Simulation summary

OH-terminated SiO2(101) (α-cristobalite, single silanols, 4.9 OH nm⁻²), etch step (*O)Si(CH3)3 + HF(g) + NH3(g) → *OH + NH3(g) + SiF(CH3)3(g) (HF breaking the last Si-O back bond, with NH3 as the proton's relay), supercell cross-section 1.63 nm²; r²SCAN+rVV10 (remark: other bonds change too); bond length d_O–H in the product for the bond formed in the reaction: 0.96 Å
Hf0.5Zr0.5O2 (polar orthorhombic Pca2₁) doped with Ba on 3.12% of the cation sublattice and charge-balanced by vacancies on 1.56% of O sites, (111) film with εxx = εyy = 0% in the film plane, one quasirandom Zr16Hf15BaO63 supercell, monodomain, index 1 for the long axis, index 3 for the polarization direction relative to fluorite; DFT-LDA (remark: not checked against measurements); piezoelectric coefficient e33: -1.69 C/m²; piezoelectric coefficient e31: -1.19 C/m²; piezoelectric coefficient e32: -1.70 C/m²; piezoelectric coefficient e15: -0.17 C/m²; piezoelectric coefficient e24: 0.66 C/m²
amorphous SiC:H dielectric whose H atomic fraction is 42% (represented by Si40C44H60), one H2O molecule; transition-state theory on r²SCAN on r²SCAN+rVV10 geometries (remark: not checked against measurements; the glass is a bond-switching model; may hold only below about 10^5 Pa; uncertain by an order of magnitude or more; a real film may be far more permeable; in some cells a lower path may be missing, or what the saddle joins is unconfirmed, or the barrier is only a lower bound for its path); log10 of the permeation coefficient in mol/(m·s·Pa) (low-pressure limit, 25 °C, median of 5 cells): -36.8
SiHF3 adsorbed on Si-terminated PtSi(011) (axes b < a < c); optB88-vdW//rev-vdW-DF2 (remark: the same calculation in rev-vdW-DF2 missed its lab check); binding energy to the surface (negative if bound): -0.30 eV; formation energy referenced to gas-phase HF, SiH4 and H2: -4.36 eV
gas-phase dissociative electron attachment e⁻ + MoMe(CO) → Mo(CO)⁻ + CH3; B2GP-PLYP-D3(BJ)//ωB97X-D3(BJ) (remark: not checked against measurements; a ground state's spin is unsure); thermodynamic energy threshold E_thr at 0 K: 1.88 eV
hydroxylated anatase TiO2(001) with 4.7×10¹⁴ cm⁻² terminal OH groups, reaction O-H* + TiCl4 → O-TiCl3* + HCl (first ligand exchange), periodic surface cell, 1.28 nm²; transition-state theory on r²SCAN+rVV10 (remark: this method missed its lab check on barriers; a more strongly bound state lies off this path; other bonds change too; the products lie above the transition state); common logarithm of the rate constant in s⁻¹ for the adsorbed reactant to cross the barrier at 100 °C: 10.8; common logarithm of the rate constant in s⁻¹ for the adsorbed reactant to cross the barrier at 200 °C: 11.2; common logarithm of the rate constant in s⁻¹ for the adsorbed reactant to cross the barrier at 300 °C: 11.5; common logarithm of the rate constant in s⁻¹ for the adsorbed reactant to cross the barrier at 400 °C: 11.7
a-In-Zn-O (cation ratio In:Zn = 1:1), O atom (bonded to 2 In and 1 Zn at 1.93 to 2.10 Å), quenched, defect-free, sample ID 4; HSE06 on r²SCAN geometries (remark: such values missed their lab check; a learned potential made the glass); ¹⁷O quadrupolar coupling constant C_Q: 5.19 MHz
4H-SiC, Ge–vacancy complex (Ge_Si–v_C), 4H polytype, charge -1, spin 1/2, on the hexagonal site of C and the hexagonal site of Si, about C1 symmetry; r²SCAN on HSE06 geometries; total spin population on the C atoms: 0.30 electrons; total spin population on the Ge atoms: 0.08 electrons; total spin population on the Si atoms: 0.61 electrons
bare (100) face of MgO, C atom (bonded to 2 C and N) of intact adsorbed aniline, coverage = 0.71/nm2; HSE06 ΔSCF on r²SCAN+rVV10 geometries; EB(C 1s) (adsorbate-free surface E_vac = 0, calibrated to one experimental line): 291.10 eV
the gas-phase dissociative electron attachment e⁻ + SnMe3(SiMe3) → SnMe3⁻ + SiMe3; r²SCAN-D4//ωB97X-D3(BJ) (remark: not checked against measurements); thermodynamic energy threshold E_thr at 0 K: 1.19 eV
stepwise complex formation [SbF4(H2O)]⁻ + F⁻ ⇌ [SbF5]²⁻ + H2O in water; ωB97M-V/SMD//B3LYP-D4 with no outer waters (remark: this method missed its lab check; the method's mean absolute error on like measurements is 8.1 log units); log10 of the complex formation constant at 25 °C: 8.5; ΔrG° at 25 °C: -48.3 kJ mol⁻¹
TiN [Fm-3m, no. 225], step kink (step edge ∥ [010]) on the (100) surface, unreconstructed, from the vicinal (21 -1 5) surface with kinks 10.5 Å apart and terraces 8.8 Å wide, the sort of kink that has 0.5 fewer N atoms than the crystal and its terraces would have; GGA-PBEsol (remark: not checked against measurements); kink formation energy (chemical potentials midway between the pure elements' limits): 719 meV
the gas-phase reaction MoH2Cp2 + B(OH)(OSiH3)2 → MoH(OB(OSiH3)2)Cp2 + H2, second reactant: a molecular model of boron's hydroxyl; surface modeled: silica; transition-state theory with Eckart tunneling on r²SCAN-D4//ωB97X-D3(BJ) (remark: not checked against measurements); log10 of the high-pressure-limit rate constant (cm³ molecule⁻¹ s⁻¹) at 100 °C: -37.7; log10 of the high-pressure-limit rate constant (cm³ molecule⁻¹ s⁻¹) at 200 °C: -32.9; log10 of the high-pressure-limit rate constant (cm³ molecule⁻¹ s⁻¹) at 300 °C: -29.8; log10 of the high-pressure-limit rate constant (cm³ molecule⁻¹ s⁻¹) at 400 °C: -27.5
bare W(110) surface, reaction Hf(NEtMe)4 → C12H31HfN4* + H* (by C-H scission; Hf(NEtMe)4 = tetrakis(ethylmethylamido)hafnium) at a full inhibitor layer of ethanol (bound by EtOH → C2H5O* + ½ H2; 6.7 per nm²), simulation cell cross-section 1.48 nm²; r²SCAN+rVV10 (remark: not checked against measurements; an unconfirmed saddle; the inhibitors move aside, over an unknown barrier); ETS relative to the separated reactants: 1.81 eV; activation energy from the adsorbed state: 2.63 eV; ETS(inhibited) − ETS(uninhibited), each at its best site: 5.22 eV
reaction Co(tmeda)Cl2(g) + 2 SiH3CH3(g) → CoSi2(s) + tmeda(g) + C2H4(g) + 3 H2(g) + 2 HCl(g), tmeda: tetramethylethylenediamine; rev-vdW-DF2 (remark: this method missed its lab check, putting depositions too far uphill); electronic contribution to the reaction energy: 0.67 eV; Gibbs free energy of reaction at 200 °C and 1 bar partial pressure of each gas: -1.87 eV; Gibbs free energy of reaction at 300 °C and 1 bar partial pressure of each gas: -2.32 eV; Gibbs free energy of reaction at 400 °C and 1 bar partial pressure of each gas: -2.78 eV
SiO2/Si3N4 stack (structure 2), N atom (bonded to 3 Si at 1.71 to 1.78 Å; 1.8 Å from the defect's centre; 0.6 Å into the amorphous Si3N4 from the interface) at a Si dangling bond (backed by three N) (charge 0; spin moment 1 μB; 2.3 Å into the amorphous Si3N4 from the interface) in a stack; PBEsol ΔSCF on HSE06 geometries (remark: atoms' shifts narrowly missed their lab check; one small model of the interface; the mean of any spin-split line); N 1s BE shift vs. the same atom without the defect: -0.08 eV